DFT results

Within r²SCAN+D3(BJ), AsS2 in P-3m1 is found to have a cell volume per atom of 20.0 Å^3/atom. Within optB86b-vdW, the Y-Pd-Cu-Zn compound Y$_4$PdCu$_2$Zn in R$\bar{3}$m, rhombohedral is found to have an average DOS within approximately ±0.2 eV of the Fermi level of 0.623 states/eV per atom. Within HSE06, Pb$_7$STe$_6$ in C2/m, monoclinic is found to have a calculated band gap of 1.06 eV. V2CSb in P63/mmc was studied in r²SCAN+SOC, where its average DOS within approximately ±0.2 eV of the Fermi level equals 0.925 states/eV per atom.